| Compound | Symmetry | Method | Single-axis rms displacement u_rms (La, 298 K) [Å] | Single-axis rms displacement u_rms (Cu, 298 K) [Å] | Single-axis rms displacement u_rms (Si, 298 K) [Å] | Single-axis rms displacement u_rms (S, 298 K) [Å] |
|---|---|---|---|---|---|---|
| Cu1 La3 S7 Si1 | P63 | DFT-r2SCAN | 0.085 | 0.109 | 0.083 | 0.091 |